With DFT-PBEsol, we obtain for Mn$_{2}$Co$_{2}$Al$_{3}$In (Fmmm) (remark: doubtful: it includes the strain energy of another functional's geometry) an E$_{mix}$ (ref. MnCoAl$_{2}$ and MnCoIn$_{2}$, both P4/mmm) of 73.09 meV/atom.